{"compound": "Si", "system": "substitutional Mo, charge -1, spin 1/2, about D2d symmetry, nucleus: Si with 4 Si at 2.35 to 2.36 Å, 4.51 Å from the atom with the most spin, mean of 8 alike", "method": "PBEsol on HSE06 geometries", "spin density integrated over the atom's Voronoi cell [electrons]": 0.001}